Within DFT-r2SCAN, monoclinic Pa2C2S (C2/c) is found to have a formation energy of -1.1 eV per atom.

tetragonal Ag5TeSe2 (I4/mmm) was studied in r2SCAN+rVV10, where its formation energy equals 0.0 eV per atom.

Within DFT-r2SCAN, tetragonal V5W4Mn (P4/mmm) is found to have a formation energy of -0.1 eV per atom.

Within DFT-r2SCAN, Ni4CuSi (C2/m) is found to have a formation energy of -0.2 eV per atom.

Cs2W3O9(TeO3) (P63) was studied in DFT-r2SCAN, where its formation energy equals -2.2 eV per atom.

orthorhombic Hf2Zn3Al (Fmmm) was studied in DFT-r2SCAN, where its formation energy equals -0.4 eV per atom.

monoclinic La2AgSi (P2_1/m) was studied in DFT-r2SCAN, where its formation energy equals -0.5 eV per atom.

monoclinic C14H12O10Pb2S2 (P2_1/c) was studied in r2SCAN+rVV10, where its formation energy equals -0.6 eV per atom.

rhombohedral Zr3TaV8 (R3m) was studied in DFT-r2SCAN, where its formation energy equals 0.0 eV per atom.

Within DFT-r2SCAN, orthorhombic Ta3O8 (Pmma) is found to have a formation energy of -2.9 eV per atom.

Hg2Os2O7 (Fd-3m) was studied in DFT-r2SCAN, where its formation energy equals -0.9 eV per atom.

Within r2SCAN+U+rVV10, KMnBrCl2 (P4/mmm) is found to have a formation energy of -1.8 eV per atom.

monoclinic hydrogen iodide (HI) (C2/c) was studied in r2SCAN+rVV10, where its formation energy equals 0.0 eV per atom.

La2Pd4GeSi3 (P-4m2) was studied in DFT-r2SCAN, where its formation energy equals -0.9 eV per atom.

orthorhombic MnCu3 (Pmmn) was studied in DFT-r2SCAN, where its formation energy equals 0.0 eV per atom.

Within DFT-r2SCAN, tetragonal K2NaCeF8 (I-4m2) is found to have a formation energy of -3.2 eV per atom.

Within DFT-r2SCAN, hexagonal magnesium oxide (MgO) (P6_3mc) is found to have a formation energy of -2.8 eV per atom. Measurements on MgO (fcc, Fm-3m) find a formation enthalpy of -143.84 kcal/mol (298 K).

rhombohedral Rb3CaCe3Se8 (R-3m) was studied in r2SCAN+rVV10, where its formation energy equals -1.9 eV per atom.

Within DFT-r2SCAN, orthorhombic LiLa4RhO8 (Cmmm) is found to have a formation energy of -3.0 eV per atom.

rhombohedral HfZr3Co8 (R3m) was studied in DFT-r2SCAN, where its formation energy equals -0.2 eV per atom.

Within DFT-r2SCAN, FrHF2 (I4/mcm) is found to have a formation energy of -2.4 eV per atom.

Within r2SCAN+U, monoclinic Ac2TiVO6 (P2_1/c) is found to have a formation energy of -3.5 eV per atom.

Within DFT-r2SCAN, trigonal MgInAlF6 (P312) is found to have a formation energy of -3.4 eV per atom.

hexagonal SmPdPb (P-62m) was studied in DFT-r2SCAN, where its formation energy equals -0.8 eV per atom.